First-principles data

Q: What does r²SCAN give for CoGe (cobalt monogermanide) (Pnma)?
A: The elastic constant C11 is 279 GPa, the elastic constant C12 is 104 GPa, the elastic constant C13 is 118 GPa, the elastic constant C22 is 198 GPa, the elastic constant C23 is 92.8 GPa and the elastic constant C33 is 257 GPa.

Task: estimate the r²SCAN result for MgSiB (R3m).
Answer: elastic constant C11 302 GPa, elastic constant C12 44.9 GPa, elastic constant C13 23.3 GPa, elastic constant C33 167 GPa, elastic constant C44 33.0 GPa and elastic constant C14 -11.7 GPa

Q: What does r²SCAN give for ZnGa2Se3S (P1)?
A: The elastic constant C45 is -0.2 GPa, the elastic constant C46 is 0.1 GPa and the elastic constant C56 is 0.4 GPa.

Task: estimate the r²SCAN result for Sc2PO (R-3m).
Answer: elastic constant C11 214 GPa, elastic constant C12 88.9 GPa, elastic constant C13 83.6 GPa, elastic constant C33 230 GPa, elastic constant C44 99.9 GPa and elastic constant C14 -10.0 GPa

Q: What does r²SCAN give for ordered Ta0.5Nb0.5Mn2 (F-43m)?
A: The elastic constant C11 is 232 GPa, the elastic constant C12 is 48.6 GPa and the elastic constant C44 is 96.2 GPa.

Q: What does r²SCAN give for Zr3SnC (Cmcm)?
A: The elastic constant C11 is 234 GPa, the elastic constant C12 is 102 GPa, the elastic constant C13 is 92.3 GPa, the elastic constant C22 is 152 GPa, the elastic constant C23 is 94.0 GPa and the elastic constant C33 is 267 GPa.

Q: What does r2SCAN+rVV10 give for Al(C4O4)(OH)·3H2O (P-1)?
A: The elastic constant C45 is 9.7 GPa, the elastic constant C46 is -0.1 GPa and the elastic constant C56 is 0.2 GPa.

Q: What does r²SCAN give for KAg3S2 (Fd-3m) (remark: elastically unstable)?
A: The elastic constant C11 is 45.6 GPa, the elastic constant C12 is 13.2 GPa and the elastic constant C44 is -2.4 GPa.

Task: estimate the r²SCAN result for Sr5Mg (C2/m).
Answer: elastic constant C11 23.7 GPa, elastic constant C12 8.7 GPa, elastic constant C13 6.9 GPa, elastic constant C22 25.5 GPa, elastic constant C23 8.7 GPa and elastic constant C33 23.2 GPa

Task: estimate the r²SCAN result for HfNbGa2 (Amm2).
Answer: elastic constant C11 258 GPa, elastic constant C12 118 GPa, elastic constant C13 81.1 GPa, elastic constant C22 174 GPa, elastic constant C23 130 GPa and elastic constant C33 264 GPa

Q: What does r²SCAN give for Ca2Cu2Al3 (C2/m)?
A: The elastic constant C44 is 67.0 GPa, the elastic constant C55 is 35.6 GPa, the elastic constant C66 is 35.6 GPa, the elastic constant C15 is -2.1 GPa, the elastic constant C25 is 4.5 GPa and the elastic constant C35 is 15.6 GPa.

Q: What does r²SCAN give for Mn6Ge2CN (P-4m2)?
A: The elastic constant C11 is 228 GPa, the elastic constant C12 is 35.1 GPa, the elastic constant C13 is 45.8 GPa, the elastic constant C33 is 234 GPa, the elastic constant C44 is 51.7 GPa and the elastic constant C66 is 43.4 GPa.

Task: estimate the r²SCAN result for Ta2Nb5Pd2 (P-1).
Answer: elastic constant C44 50.0 GPa, elastic constant C55 56.4 GPa, elastic constant C66 50.7 GPa, elastic constant C14 -6.4 GPa, elastic constant C15 3.4 GPa and elastic constant C16 3.0 GPa

Q: What does r²SCAN give for W2SiP (P4mm)?
A: The elastic constant C11 is 435 GPa, the elastic constant C12 is 166 GPa, the elastic constant C13 is 144 GPa, the elastic constant C33 is 468 GPa, the elastic constant C44 is 180 GPa and the elastic constant C66 is 247 GPa.

Task: estimate the r²SCAN result for BaPd2Al (Pmmn).
Answer: elastic constant C44 15.2 GPa, elastic constant C55 10.5 GPa and elastic constant C66 28.3 GPa

Q: What does r²SCAN give for ScZr4Co5 (P4/mmm)?
A: The elastic constant C11 is 223 GPa, the elastic constant C12 is 77.9 GPa, the elastic constant C13 is 74.4 GPa, the elastic constant C33 is 222 GPa, the elastic constant C44 is 66.0 GPa and the elastic constant C66 is 67.4 GPa.

Task: estimate the r²SCAN result for Fe6Ge2N (P4/mmm).
Answer: elastic constant C11 282 GPa, elastic constant C12 67.3 GPa, elastic constant C13 130 GPa, elastic constant C33 179 GPa, elastic constant C44 72.5 GPa and elastic constant C66 69.2 GPa

Q: What does r2SCAN+U give for CaLa2FeO6 (P-1)?
A: The elastic constant C44 is 75.9 GPa, the elastic constant C55 is 57.3 GPa, the elastic constant C66 is 51.8 GPa, the elastic constant C14 is -6.9 GPa, the elastic constant C15 is 2.0 GPa and the elastic constant C16 is 22.0 GPa.

Task: estimate the r²SCAN result for Zr8Rh3Cu (P4/mmm).
Answer: elastic constant C11 204 GPa, elastic constant C12 104 GPa, elastic constant C13 101 GPa, elastic constant C33 176 GPa, elastic constant C44 61.6 GPa and elastic constant C66 46.7 GPa

Task: estimate the r2SCAN+U result for AgCo(SeO4)2 (C2/m) (remark: elastically unstable).
Answer: elastic constant C11 75.6 GPa, elastic constant C12 43.3 GPa, elastic constant C13 32.7 GPa, elastic constant C22 153 GPa, elastic constant C23 55.3 GPa and elastic constant C33 82.9 GPa

Task: estimate the r²SCAN result for V2S3 (vanadium(III) sulfide) (P21/m).
Answer: elastic constant C46 14.9 GPa

Q: What does r²SCAN give for Ba2Ta15O32 (R-3)?
A: The elastic constant C15 is 5.5 GPa.

Task: estimate the r²SCAN result for MgPd7Sb2 (I4/mmm).
Answer: elastic constant C11 166 GPa, elastic constant C12 117 GPa, elastic constant C13 121 GPa, elastic constant C33 176 GPa, elastic constant C44 58.9 GPa and elastic constant C66 61.5 GPa

Task: estimate the r²SCAN result for Y4B3C4 (P-1).
Answer: elastic constant C24 7.7 GPa, elastic constant C25 -1.9 GPa, elastic constant C26 2.1 GPa, elastic constant C34 -12.1 GPa, elastic constant C35 18.3 GPa and elastic constant C36 -8.7 GPa

Task: estimate the r²SCAN result for WPd4Pt (P2/m).
Answer: elastic constant C11 367 GPa, elastic constant C12 167 GPa, elastic constant C13 142 GPa, elastic constant C22 373 GPa, elastic constant C23 134 GPa and elastic constant C33 384 GPa

Q: What does r²SCAN give for Ca2NiPdSn4 (Amm2)?
A: The elastic constant C11 is 103 GPa, the elastic constant C12 is 71.5 GPa, the elastic constant C13 is 35.6 GPa, the elastic constant C22 is 125 GPa, the elastic constant C23 is 40.4 GPa and the elastic constant C33 is 84.3 GPa.

Q: What does r2SCAN+rVV10 give for BiF5 (I4/m)?
A: The elastic constant C11 is 34.3 GPa, the elastic constant C12 is 13.0 GPa, the elastic constant C13 is 3.6 GPa, the elastic constant C33 is 246 GPa, the elastic constant C44 is 12.8 GPa and the elastic constant C66 is 16.8 GPa.

Task: estimate the r²SCAN result for ilmenite-type MgGeO3 (R-3).
Answer: elastic constant C15 15.9 GPa

Q: What does r²SCAN give for CeCoGe3 (I4mm)?
A: The elastic constant C11 is 186 GPa, the elastic constant C12 is 60.6 GPa, the elastic constant C13 is 61.9 GPa, the elastic constant C33 is 181 GPa, the elastic constant C44 is 46.1 GPa and the elastic constant C66 is 65.9 GPa.

Task: estimate the r²SCAN result for Y2MgSn (P4/mmm).
Answer: elastic constant C11 96.1 GPa, elastic constant C12 20.3 GPa, elastic constant C13 47.7 GPa, elastic constant C33 79.3 GPa, elastic constant C44 50.7 GPa and elastic constant C66 18.8 GPa

Task: estimate the r²SCAN result for La4Rh3Cu (Pmm2).
Answer: elastic constant C44 31.9 GPa, elastic constant C55 11.9 GPa and elastic constant C66 16.6 GPa

Q: What does r²SCAN give for ErReB4 (Pbam)?
A: The elastic constant C44 is 199 GPa, the elastic constant C55 is 203 GPa and the elastic constant C66 is 231 GPa.